Computed values

[r2SCAN+D3(BJ)] 1T-VS2 (P-3m1), In substituting for V, 1 in 9: cell parameter a = 3.337 angstrom, c = 5.607 angstrom, doped-site bond distance d_avg, averaged over the 6 nearest neighbours = 2.541 angstrom, volumetric strain based on volume per atom = 3.950 %
[r2SCAN+D3(BJ)] Ta4Mo4S2Se13I (Cm): N(E) within ~0.4 eV of E_F = 0.411 states/eV per atom